First-principles data

RPA@r2SCAN run on W2Mn4GeSi (P4/mmm, No. 123) (remark: doubtful: it includes the strain energy of another functional's geometry) finished: E_form = -0.09 eV/atom